crystal	system	method	remark	result
a free-standing (100) film of 6 cation layers cut from polar orthorhombic (Pca21) HfO2	polar axis c, 1×2 cell, bare, doped with 1 Mg for Hf and 1 O vacancy per 51 Å² cell, dopants in the middle layers	PBEsol on r²SCAN+rVV10 geometries	not checked against measurements; the doped film is only metastable; includes a rearrangement of a face	Mg dopant solution energy vs. rock-salt MgO taken in and monoclinic HfO2 expelled 1.414 eV per Mg; doping-induced change in vacuum-level offset (absolute value) 0.21 eV
freestanding (100)-oriented Hf0.5Zr0.5O2 thin film 6 cation layers thick, cut from the ferroelectric orthorhombic Pca2_1 phase	polar along c, Hf and Zr alternating plane by plane, 1×2 supercell, clean, 1 Mg replacing Hf and 1 missing O per 51 Å² cell, dopants placed in the surface cation layer of the face that had the lower vacuum level prior to doping	r²SCAN on r²SCAN+rVV10 geometries	not checked against measurements	Mg dopant solution energy vs. rock-salt MgO taken in and monoclinic HfO2 expelled 0.206 eV per Mg; change in vacuum level difference upon doping (initially higher-E_vac face minus initially lower-E_vac face) 0.08 eV
a free-standing (100) film of 6 cation layers cut from β (C2/m) Ga2O3	indexed on a 12.2 × 3.0 × 5.8 Å cell, 2×1 cell, bare, doped with 2 Mg for Ga and 1 O vacancy per 35 Å² cell, dopants in the middle layers	r²SCAN on r²SCAN+rVV10 geometries	not checked against measurements	solution energy (taking up rock-salt MgO and giving off β-Ga2O3) 0.974 eV per Mg; doping-induced change in vacuum-level offset (absolute value) 0.15 eV
freestanding anatase (I41/amd) TiO2 (101) slab with 6 cation layers	2x1 cell, bare film, Mg-doped at 1 Ti sites with 1 O vacancy, cell area 39 Å², dopants in the 2nd cation layer	r²SCAN on r²SCAN+rVV10 geometries	not checked against measurements	solution energy (taking up rock-salt MgO and giving off rutile TiO2) 1.366 eV per Mg; doping-induced shift of the dopant-side vacuum level relative to the far-side vacuum level -0.37 eV
free-standing ZrO2 slab (parent phase: monoclinic P21/c, orientation: (-111), cation layers: 6)	bare, defects per 44 Å²: 1 Mg on Zr and 1 V_O, dopant position: cation layer 1 (surface)	r²SCAN+rVV10	not checked against measurements	Mg dopant solution energy vs. rock-salt MgO taken in and monoclinic ZrO2 expelled 0.391 eV per Mg; doping-induced shift of the dopant-side vacuum level relative to the far-side vacuum level -0.24 eV